Calculated properties

Task: estimate the r2SCAN result for SrPt2In2 in I4/mmm.
Answer: L* 77, CIELAB red-green coordinate a* 7, colour coordinate b* 2 and C* value in CIELAB color space 8